Calculated properties

1. the reaction cyclo[C(CHCH)CCCHCHCH]* + O* → cyclo[C(CHC)CCCHCHCH]* + OH* on Mo(321): r2SCAN+rVV10//rev-vdW-DF2 (remark: the same calculation in rev-vdW-DF2 missed its lab check) activation barrier from the separately adsorbed reactants 1.14 eV